First-principles data

DFT (r2SCAN) run on Ra2SrReO6 (space group R-3) finished: computed least direct gap = 0.13 eV, computed band gap with spin-orbit coupling = 0.00 eV
hybrid DFT (HSE06) run on Pb5TeO8 (space group P21/c) finished: computed least direct gap = 3.38 eV, computed band gap with spin-orbit coupling = 3.02 eV, computed least direct gap with spin-orbit coupling = 3.23 eV
hybrid DFT (HSE06) run on lithium monophosphide (space group P212121) finished: computed least direct gap = 1.82 eV, computed band gap with spin-orbit coupling = 1.67 eV
hybrid DFT (HSE06) run on Ca6EuO(PO4)4 (space group R-3m) finished: computed least direct gap = 3.94 eV
hybrid DFT (HSE06) run on Li3Rh3GeO8 (space group R-3m) finished: computed least direct gap = 3.26 eV, computed band gap with spin-orbit coupling = 3.26 eV
hybrid DFT (HSE06) run on Rb2MgNpS4 (space group P2/m) finished: computed least direct gap = 2.84 eV
hybrid DFT (HSE06) run on Ca5As3H (space group P63/mcm) finished: computed least direct gap = 1.15 eV, computed band gap with spin-orbit coupling = 1.09 eV
hybrid DFT (HSE06) run on Cs2PbCd2Te4 (space group C2/m) finished: computed least direct gap = 2.12 eV, computed band gap with spin-orbit coupling = 1.60 eV, computed least direct gap with spin-orbit coupling = 1.78 eV
hybrid DFT (HSE06) run on Tl2UF6 (space group Immm) finished: computed least direct gap = 3.42 eV
hybrid DFT (HSE06) run on Ag2Zr(BO3)2 (space group C2/m) finished: computed least direct gap = 3.16 eV, computed band gap with spin-orbit coupling = 2.93 eV
r²SCAN+rVV10 run on Na4CaGe2Se6 (space group C2) finished: computed least direct gap = 2.31 eV
hybrid DFT (HSE06) run on CaYb2SbBr3 (space group P4/mmm) finished: computed least direct gap = 1.60 eV, computed band gap with spin-orbit coupling = 1.29 eV, computed least direct gap with spin-orbit coupling = 1.29 eV